Relaxed structures from a DFT study of the reaction CH3OH* → CH3O* + H* on Ir(111) precovered with 2.9 CH2CHCH2 per nm²

They can include metastable forms and reference structures, such as a clean host or a free molecule. Learned potentials proposed many of the starting structures, and made any amorphous part.

A slab (C9H15Ir96), relaxed in rev-vdW-DF2 with the first 64 atoms held:
120
Lattice="10.9144 0 0 -5.4572 9.4522 0 0 0 27.5" pbc="T T F"
Ir 1.364 0.788 6
Ir 4.093 0.788 6
Ir 6.822 0.788 6
Ir 9.55 0.788 6
Ir 0 3.151 6
Ir 2.729 3.151 6
Ir 5.457 3.151 6
Ir 8.186 3.151 6
Ir -1.364 5.514 6
Ir 1.364 5.514 6
Ir 4.093 5.514 6
Ir 6.822 5.514 6
Ir -2.729 7.877 6
Ir 0 7.877 6
Ir 2.729 7.877 6
Ir 5.457 7.877 6
Ir 0 0 8.228
Ir 2.729 0 8.228
Ir 5.457 0 8.228
Ir 8.186 0 8.228
Ir -1.364 2.363 8.228
Ir 1.364 2.363 8.228
Ir 4.093 2.363 8.228
Ir 6.822 2.363 8.228
Ir -2.729 4.726 8.228
Ir 0 4.726 8.228
Ir 2.729 4.726 8.228
Ir 5.457 4.726 8.228
Ir -4.093 7.089 8.228
Ir -1.364 7.089 8.228
Ir 1.364 7.089 8.228
Ir 4.093 7.089 8.228
Ir 0 1.575 10.456
Ir 2.729 1.575 10.456
Ir 5.457 1.575 10.456
Ir 8.186 1.575 10.456
Ir -1.364 3.938 10.456
Ir 1.364 3.938 10.456
Ir 4.093 3.938 10.456
Ir 6.822 3.938 10.456
Ir -2.729 6.301 10.456
Ir 0 6.301 10.456
Ir 2.729 6.301 10.456
Ir 5.457 6.301 10.456
Ir -4.093 8.665 10.456
Ir -1.364 8.665 10.456
Ir 1.364 8.665 10.456
Ir 4.093 8.665 10.456
Ir 1.364 0.788 12.684
Ir 4.093 0.788 12.684
Ir 6.822 0.788 12.684
Ir 9.55 0.788 12.684
Ir 0 3.151 12.684
Ir 2.729 3.151 12.684
Ir 5.457 3.151 12.684
Ir 8.186 3.151 12.684
Ir -1.364 5.514 12.684
Ir 1.364 5.514 12.684
Ir 4.093 5.514 12.684
Ir 6.822 5.514 12.684
Ir -2.729 7.877 12.684
Ir 0 7.877 12.684
Ir 2.729 7.877 12.684
Ir 5.457 7.877 12.684
Ir 2.727 0.014 14.901
Ir 5.471 0.001 14.887
Ir 8.203 0.004 14.93
Ir 1.372 2.366 14.923
Ir 4.083 2.366 14.892
Ir 6.83 2.37 14.924
Ir 9.546 2.353 14.891
Ir 0.021 4.711 14.921
Ir 2.722 4.729 14.933
Ir 5.465 4.709 14.913
Ir 8.179 4.714 14.904
Ir -1.354 7.081 14.894
Ir 1.392 7.081 14.897
Ir 4.089 7.093 14.924
Ir 6.82 7.088 14.873
Ir 5.442 9.442 14.908
Ir -0.021 1.561 17.045
Ir 4.123 3.939 17.041
Ir -1.342 3.952 17.037
Ir 5.511 6.296 17.045
Ir -4.066 8.651 17.047
Ir 1.33 8.678 17.049
Ir 5.432 1.549 17.052
Ir -2.717 6.325 17.061
Ir -0.002 6.319 17.065
Ir -1.351 8.651 17.073
Ir 2.733 1.548 17.169
Ir 8.184 1.583 17.168
Ir 2.739 6.308 17.157
Ir 1.356 3.926 17.302
Ir 6.826 3.956 17.303
Ir 4.13 8.656 17.3
C 2.545 1.884 19.263
C 7.977 1.979 19.256
C 2.219 3.323 19.303
C 7.703 3.431 19.288
C 2.971 6.663 19.251
C 3.298 8.102 19.302
C 0.893 3.837 19.412
C 6.4 3.997 19.421
C 4.624 8.611 19.408
H 3.045 4.002 19.541
H -2.358 4.088 19.501
H 2.469 8.775 19.547
H 7.137 1.385 19.648
H 0.088 3.128 19.636
H 3.787 6.033 19.637
H 5.439 7.914 19.627
H 1.742 1.242 19.652
H 3.504 1.64 19.739
H 5.572 3.333 19.689
H 2.021 6.436 19.75
H 10.238 0.164 19.807
H 8.915 1.719 19.764
H 0.733 4.835 19.826
H 6.308 5.019 19.796
